## α-quartz SiO2 [P3221], S on O's site next to a vacancy of Si, charge -2, atom: S with 1 O at 1.71 Å and 1 Si at 2.13 Å, part of the defect
r²SCAN ΔSCF results
remark: such values missed their lab check, which had only other elements
S 2p BE shift referenced to the sulfur-on-oxygen defect with charge 0: -0.93 eV
initial-state component of the S 2p XPS chemical shift, referenced to sulfur substituting for oxygen in the 0 charge state: -0.87 eV
core-hole screening contribution to the S 2p binding-energy shift with respect to substitutional S_O with charge 0: -0.06 eV